DFT results

We ran r2SCAN meta-GGA on Cd3AsBr3 (Pm) and found that its electron effective mass is 0.18 m₀.